compound & space group & system & functional & calculated E$_g$ [eV] \\
\hline
Pt$_4$AgCu$_5$ & - & slab cut parallel to the (101) plane, about 8 Å thick ({501} on the underlying tetragonal axes) & HSE & 0.00 \\
(0 1 0)-oriented Ag$_2$CuAl$_2$ surface & Imm2 & 5.6 Å film & r²SCAN & 0.00 \\